DFT results

Nb<sub>2</sub>N (niobium subnitride) (P-31m), interstitial Mo atom; r²SCAN (remark: not checked against measurements; a lower, disordered structure isn't counted); dissolution energy of Mo, referenced to bulk Mo 6.65 eV
GaN(10-10) passivated with a single NH<sub>2</sub> on every outermost Ga and a single H on every outermost N, etch step *Ga + *NH2 + HF(g) → *Ga-F + NH3(g) (HF turning NH2 into NH3), 0.99 nm² supercell; rev-vdW-DF2//r²SCAN+rVV10 (remark: not checked against measurements; a barrierless path may exist; a higher saddle may lie on the way; the saddle covers only a later part of the step; the saddle covers only part of the step); ΔE‡_rev (adsorbed products → TS) 0.73 eV
AlN (aluminium nitride) (P6<sub>3</sub>mc), sodium interstitial at the I<sub>1</sub> intrinsic stacking fault on the (0001) plane, defect charge of +1; r²SCAN (remark: not checked against measurements); minimum segregation energy over sites in the planar fault, for the side of the polar fault on which the defect has the lower energy, negative if bound to the fault 1.289 eV; dopant segregation energy at the most favorable site near the fault, taken from the side of the polar fault with the lower dopant energy, negative values meaning segregation is favored 0.002 eV
gas-phase ion-pair formation e⁻ + HfCp2Me → HfCpMe⁺ + Cp⁻ + e⁻; PBE0-D3(BJ)//ωB97X-D3(BJ) (remark: not checked against measurements); thermodynamic threshold energy at 0 K 8.85 eV
interstitial O in amorphous In-Ga-Zn oxide (In:Ga:Zn = 1:3:2), at a site where it rests at charge 0 as a peroxide ion, with O bonded to Ga at 1.87 Å, Zn at 2.05 Å, and O bonded to Zn at 2.07 Å, In at 2.14 Å, Fermi level at the conduction band minimum, against ½O2; r²SCAN (remark: a learned potential made the glass; not checked against measurements, and a related check on crystals missed; a single hole may be bound too weakly; one site in one model; a lower form of another sort isn't counted); formation energy in charge state -1 0.19 eV
a-InZnO (In:Zn = 1:5), O atom (bonded to 2 In and 1 Zn; 3.04 Å from the defect) at an O vacancy (charge +2; the missing O was bonded to 3 In and 2 Zn; nearest metals In at 2.5 Å, In at 2.5 Å, Zn at 2.5 Å, In at 2.6 Å and Zn at 2.7 Å); r²SCAN (remark: not checked against measurements; a learned potential made the glass; without the cell's charged background, about 0.2 eV higher per unit of positive charge; with the core hole its sign may differ); initial-state chemical shift of the O 1s binding energy from its mean in the defect-free film -0.19 eV; initial-state O 1s core-level shift (CLS) from the same atom's binding energy in the pristine structure 0.37 eV
aqueous-phase hydrolysis of the Si-O linkage by H<sub>3</sub>O⁺ in the SiF<sub>3</sub>-OSi(OH)<sub>3</sub> cluster representing SiO<sub>2</sub>, 3 added explicit waters, c(etchant) = 1 mol/L, along the associative path; r²SCAN-D4/SMD//B3LYP-D4 (remark: this method missed its lab check; probably too high, as the hydronium must stay beside the bond); largest free energy barrier at 25 °C measured from the reactants or any preceding minimum 63.3 kJ mol⁻¹; lg(k/s⁻¹) per bond from Eyring theory at 25 °C and c(etchant) = 1 mol/L 1.7
GaAs (gallium monoarsenide), interstitial Cl atom; DD-RSH-CAM; nearest-neighbour distance d<sub>NN</sub> of Cl (neighbour: Ga), charge +1 2.24 Å; nearest-neighbour distance d<sub>NN</sub> of Cl (neighbour: Ga), charge -1 2.44 Å
single gas-phase pair of neutral Te and Pb atoms, zero of energy at infinitely separated atoms, lowest electronic state obtained; scalar-relativistic r²SCAN (remark: not checked against measurements); interaction energy at a separation of 0.4 Å 9108.5 eV; interaction energy at a separation of 0.45 Å 6404.9 eV; interaction energy at a separation of 0.5 Å 4663.8 eV; interaction energy at a separation of 0.6 Å 2630.9 eV; interaction energy at a separation of 0.7 Å 1534.1 eV; interaction energy at a separation of 0.8 Å 935.2 eV
methylated amorphous SiO2 (a model of SiOCH), with 2.8 Si-CH3 and 1.4 OH per nm², HfCl4 adsorbed on a full inhibitor layer of butylphosphonic acid (bound by BuPO3H2 + OH* → PC4H10O3* + H2O; 0.7 per nm²), 1.45 nm² cell, gas at 10 Pa; transition-state theory on ωB97M-V//r²SCAN+rVV10 (remark: not checked against measurements; one patch of a glass that a learned potential made; the slab may have a lower form; with estimated vibrations); log₁₀ of the equilibrium fractional surface coverage of the undissociated molecule at 250 °C, reactions excluded 0.0
clean W(110) vs. a-Si<sub>3</sub>N<sub>4</sub> bearing 4.3 NH<sub>2</sub>/nm² and 4.3 NH/nm², initial uptake of (diisopropylamino)silane after the inhibitor (dimethylamino)trimethylsilane (100 Pa; a full layer wherever it stays), at 10 Pa precursor; transition-state theory on optB88-vdW//r²SCAN+rVV10 (no better than guessing on published processes) (remark: r2SCAN+rVV10 missed its lab check on sticking probabilities; first steps on ideal surfaces, not a film's selectivity; one patch of a glass that a learned potential made; the slab has a lower form; this approach missed its lab check on selectivity; uptake on Si3N4 may be too low; uptake on W(110) may be too high); log10 of the uptake rate ratio of W(110) to Si<sub>3</sub>N<sub>4</sub> at 150 °C 11.4; log10 of the uptake rate ratio of W(110) to Si<sub>3</sub>N<sub>4</sub> at 250 °C 10.4; log10 of the uptake rate ratio of W(110) to Si<sub>3</sub>N<sub>4</sub> at 350 °C 9.8
single gas-phase pair of neutral N and Bi atoms, lowest-energy electronic solution found, classical scattering integral over the repulsive part of the pair potential, energy as E<sub>CM</sub>; scalar-relativistic PBE0 (remark: not checked against measurements); σ<sub>m</sub> at 100 eV 3.31 Å²; σ<sub>m</sub> at 300 eV 1.96 Å²; σ<sub>m</sub> at 1000 eV 0.980 Å²; σ<sub>m</sub> at 3000 eV 0.461 Å²